When the nearest metal to an H on metal at an O vacancy holding one H (charge -1; with two electrons trapped on metals) in amorphous Ga-Zn oxide (Ga:Zn = 1:5) is calculated with LAK on r2SCAN geometries (remark: such values missed their lab check; a learned potential made the glass; some sites may ionize in a larger cell; most sites are probably less stable than at charge +1), the mean absolute ⁷¹Ga NQCC (C_Q) across 4 sites where that atom is Ga is 15.4 MHz, the absolute ⁷¹Ga C_Q (lowest of 4 sites where that metal is Ga) is 9.1 MHz, the maximum magnitude of C_Q(⁷¹Ga) over 4 such Ga sites is 22.6 MHz and the SD (1σ) of absolute ⁷¹Ga C_Q values (4 Ga sites) is 6.9 MHz.

When a near-interface H_i at the GaN(0001)/pseudomorphic Al0.5Ga0.5N interface (Al0.5Ga0.5N side, 6.3 Å from interface 1, adjacent GaN (0001) with Ga polarity, charge state +1 at a 1 Ga + 1 N site, charge state -1 at a 1 Al + 2 Ga site) is calculated with HISS (remark: one site in one model; the H stays a proton, with its electrons on the stack's own atoms; its depth differs with its charge; the same calculation in HSE06 missed its lab check), the effective correlation energy U_eff at charge state 0 is -1.77 eV.

When antipolar orthorhombic Pbca ZrO2 with a holmium cation fraction of 12.5% and a compensating oxygen-vacancy concentration of 3.12% of O sites (zero stress, one Zr28Ho4O62 special quasirandom structure (SQS)) is calculated with r2SCAN+rVV10 (remark: not checked against measurements; a more distorted form of the stress-free polar phase is lower), the relative energy (polar Pca2_1 phase = 0) is -18.3 meV per formula unit.

We ran LAK on r2SCAN geometries on a Zn atom (neighbours O at 1.85, 1.90 and 1.95 Å; nearest metal Ga at 2.85 Å; 2.48 Å from the defect) at an O vacancy (charge +2; the missing O was bonded to 2 Ga and 1 Zn; nearest metals Ga at 1.9 Å, Ga at 2.1 Å, Zn at 2.5 Å, Ga at 3.4 Å and Ga at 3.5 Å) in amorphous GaZnO_x (Ga/Zn = 2/1) (remark: such values missed their lab check; a learned potential made the glass) and found that its ⁶⁷Zn NMR quadrupolar coupling parameter C_Q is 47.8 MHz and its EFG asymmetry parameter η is 0.64.